La2V2O9 in C2/m, at 10 GPa; SevenNet-l3i5 (machine-learned potential); mean atomic volume 13 Å3/atom
GaAlO₃ in R32, R32 order with 75% unlike pairs; DFT (PBEsol); mean atomic volume 9 Å3/atom
alpha-lithium nitride; GLLB-SC; computed energy gap 2.6 eV; vs experiment: band gap = 2.2 eV (300 K)
W in Im-3m; CHGNet 0.3.0 (machine-learned potential); Voigt–Reuss–Hill shear modulus 53.59 GPa; Young's modulus (Voigt–Reuss–Hill average) 150.6 GPa; elastic tensor component C11 321.3 GPa; elastic tensor component C12 235.7 GPa; elastic tensor component C44 62.30 GPa; VRH Poisson's ratio 0.405; vs experiment: shear modulus = 152 GPa (single crystal, same in all crystal directions), Young's modulus = 407 GPa (wire), C11 = 502 GPa (single crystal, 298 K), C12 = 198 GPa (bcc), C44 = 151.4 GPa (bcc, single crystal, 298 K), Poisson's ratio = 0.284 (bcc, 293 K)